First-principles data

When PdNiGe2 in Pmn21, No. 31 is calculated with r2SCAN meta-GGA, the E_f is -0.30 eV per atom.

When a neutral Ga-on-Sb antisite (Ga_{Sb}) (site 4 of 5) in In3GaAlSb5 in R3m, No. 160 (40-atom cell) is calculated with DFT (PBEsol), the average displacement of first-nearest-neighbor atoms away from the defect site is -0.166 Å and the maximum host-atom displacement Δr_max is 0.194 Å.